{"formula": "the reaction CH3* → CH2* + H* on Si-terminated NiSi2(111) precovered with 5.2 CH3 per nm²", "case": "1.15 nm² cell", "xc": "harmonic transition-state theory on RPBE//rev-vdW-DF2", "base-10 logarithm of the forward reaction rate constant in s⁻¹ at 200 °C": -5.0, "base-10 logarithm of the forward reaction rate constant in s⁻¹ at 300 °C": -1.9, "base-10 logarithm of the forward reaction rate constant in s⁻¹ at 400 °C": 0.2, "common logarithm of the rate constant of the back reaction in s⁻¹ per site, at 300 °C and unit coverages": 6.1}
{"formula": "VCl4···(CH3)2NNH2 reactant complex on the gas-phase protonolysis pathway to V(CH3N(CH3)NH)Cl3 + HCl", "case": "2S+1 = 2", "xc": "ωB97X-D3(BJ)", "distance between the V and Cl atoms whose bond is broken in the reaction [angstrom]": 2.17, "V-Cl Mayer bond order (bond broken by the reaction)": 1.07, "distance between the H and N atoms whose bond is broken in the reaction [angstrom]": 1.02, "H-N Mayer bond order (bond broken by the reaction)": 0.97, "r(V–N) for the bond made in the reaction [angstrom]": 2.28, "Mayer bond index of the V-N bond that the reaction creates": 0.46}